Simulation summary

Formula  Space group  Functional  Effective density of valence states at 300 K [per cm³]  Distance to the next valence band of its spin [eV]  Distance to the valence top of the other spin [eV]
CuRe₂(NH₃)₄O₈  P-1  r2SCAN+rVV10  9.6e+20  1.10  0.59